Simulation summary

Crystal  Space group  Method  Lowest zone-center optical phonon frequency (negative if imaginary) [1/cm]
Pt₃Bi₄Te₂  P31m  PBEsol  50.37
HfGe₂BiO₈  I4̄m2  PBEsol  99.39
La₅IrGa₂  Pbam  SevenNet-0 (machine-learned potential)  -25.05
FePt4  I4/m  PBEsol  101.4
Au₃Cu₂  C2/m  PBEsol  77.51
Ag2HgGeS2Se2  Fmm2  PET-MAD-S 1.6 (machine-learned potential)  15.12
SrMg2Au  Cmcm  MACE-MPA-0 (machine-learned potential)  46.63
CsHg₂GaTe₄  I222  PET-OMat-S (machine-learned potential)  15.77